## La2Y2PSbBi2 in #10, -1.2% biaxial strain parallel to (100)
PET-MAD-S 1.6 (machine-learned potential) results
remark: without LO-TO splitting
ω_max(Γ): 221 cm^-1

## B20 NiSi in P213, -2.4% uniaxial strain along [111]
DFT (r2SCAN) results
lowest optical-branch frequency at the BZ center (negative for an imaginary mode): 120.4 cm^-1

## GaSeF in #12
HSE06+D3(BJ) results
theoretical E_g^dir: 3.092 eV

## AlVTa in #74
DFT (LDA) results
atomic volume: 14.7 Å^3/atom

## Zn3CdS3Se in #160
DFT (LDA) results
elastic stiffness coefficient c13: 48.22 GPa
elastic stiffness coefficient c33: 141.9 GPa
elastic stiffness coefficient c44: 24.25 GPa
polycrystalline Poisson's ratio ν (Hill average): 0.329
v_L (polycrystal): 4.851 km/s
transverse sound velocity v_t of the polycrystalline aggregate: 2.447 km/s

## ReRb3O4 in #121, cell parameters taken from Cs3ReO4
DFT-PBEsol results
static dielectric constant κ: 15.4

## Cu3Pd in #139
EAM (force field) results
lowest optical-branch frequency at the BZ center (negative for an imaginary mode): 147.0 cm^-1

## BeZnS2 in P-4m2
hybrid DFT (HSE06) results
theoretical energy band gap: 4.13 eV

## VTi2Si3 in #38
DFT (LDA) results
DOS within ~0.2 eV of E_F: 0.659 states/eV per atom

## AlPt2V in #225
DFT-PBEsol results
net magnetic moment μ: 0.45 μB per atom

## RbMoSeO6 in P312
WC results
DOS within ~0.2 eV of E_F: 0.205 states/eV per atom

## Zn4Cs2Rb2AsP3 in #8
PET-MAD-S 1.6 (machine-learned potential) results
G_H: 26.93 GPa
aggregate Young's modulus Y (VRH): 65.11 GPa
frequency of the highest optical mode at Γ in the computed cell: 328.4 cm^-1
ΔE_mix vs. P-3m1 RbCsZn2P2 and P-3m1 RbCsZn2As2: 3.420 meV/atom
polycrystalline Poisson's ratio ν (Hill average): 0.209
v_L (polycrystal): 4.103 km/s